Computed values

- atomic F adsorbed on Ru(0001) precovered with 3.9 CN per nm², 1.02 nm² cell: rev-vdW-DF2 (remark: this method missed its lab check on clean surfaces) adsorption energy (negative if bound) -4.02 eV, change in adsorption energy from the clean surface (positive if weaker) 0.26 eV
- H2O adsorbed on Rh(211) precovered with 1.7 hfac per nm², 1.78 nm² cell, hfac: hexafluoroacetylacetonate: optB88-vdW//rev-vdW-DF2 (remark: the same calculation in rev-vdW-DF2 missed its lab check on clean surfaces; the layer rearranges into a lower form than its reference; the search may have missed a lower arrangement of the layer) adsorption energy (negative if bound) -1.09 eV
- Ta(NtBu)(NEt2)3 adsorbed on hydroxylated wurtzite ZnO(0001), with 5.6 bridging OH per nm², adsorbed as the whole molecule, 0.69 per square nanometre: ωB97M-V//r2SCAN+rVV10 (remark: not checked against measurements; partly dissociated, with a bond stretched by over 18%; the slab has an unscreened polarization field; a bond of the surface opens) adsorption energy (negative if bound) -2.44 eV
- O2 adsorbed on an α-cristobalite SiO2(101) slab carrying 4.9 OCH3 per nm², adsorbed as the whole molecule, 0.61 per square nanometre: r2SCAN+rVV10 (remark: not checked against measurements; at best metastable, as a reacted form is lower in r2SCAN+rVV10) adsorption energy (negative if bound) -0.15 eV
- Ir(CH2CHCH2)3 on O/Ir(111) at an O precoverage of 5.0 atoms/nm², 1.61 nm² surface supercell: optB88-vdW//rev-vdW-DF2 (remark: the same calculation in rev-vdW-DF2 missed its lab check on clean surfaces) adsorption energy (negative if bound) -1.46 eV, change in adsorption energy from the clean surface (positive if weaker) -0.05 eV